Calculated properties

| Formula | Space group | System | Theory | Result |
|---|---|---|---|---|
| Gd2O3 | P63mc | - | r2SCAN+rVV10 | surface area fraction of the dominant form on the equilibrium crystal shape 53 %; elongation of the Wulff polyhedron 1; energy of formation of a 5 nm nanocrystal -3.562 eV atom⁻¹ |
| BaNi3Co2O10 | C2/m, no. 12 | face: (1 3 -1) | r2SCAN+U+rVV10 | surface area fraction of the dominant form on the equilibrium crystal shape 46 %; flatness of the Wulff construction 2.14; {13−1} Wulff area fraction 0.00 % |
| In9Se8 | R-3m, no. 166 | - | r2SCAN+rVV10 | surface area fraction of the dominant form on the equilibrium crystal shape 72 %; elongation of the Wulff polyhedron 1; energy of formation of a 5 nm nanocrystal -0.479 eV atom⁻¹ |
| Hg5Cd41Te | P3, no. 143 | - | r2SCAN+rVV10 | surface area fraction of the dominant form on the equilibrium crystal shape 56 %; elongation of the Wulff polyhedron 1; sphericity of the Wulff shape 0.77 |